Calculations on an O atom (bonded to 3 In and 1 Zn; 4.00 Å from the defect) at an O vacancy holding one H (charge +1; as H on metal; the missing O was bonded to 2 In and 1 Ga; nearest metals Ga at 1.7 Å, In at 2.0 Å, In at 2.4 Å, Ga at 3.3 Å and Zn at 3.8 Å) in amorphous InGaZnO4 with a low mass density of 4.75 g cm⁻³ with LAK on r2SCAN geometries (remark: such values missed their lab check; a learned potential made the glass) yield a quadrupole coupling C_Q of ¹⁷O of 0.67 MHz. Calculations on an O atom (neighbours Ga at 1.93 Å (which has 4 O), Ga at 1.96 Å (3 O), Ga at 2.01 Å (4 O), In at 2.41 Å (5 O); 2.36 Å from the defect) at an O vacancy (charge 0; the missing O was bonded to 3 Ga; nearest metals Ga at 1.4 Å, Ga at 1.7 Å, Ga at 2.1 Å, Ga at 3.5 Å and Ga at 3.5 Å) in In-Ga-Zn oxide (amorphous, 1:3:2 metal atomic ratio) with LAK on r2SCAN geometries (remark: such values missed their lab check; a learned potential made the glass) yield a quadrupole coupling C_Q of ¹⁷O of -3.78 MHz and a field-gradient asymmetry η of 0.32.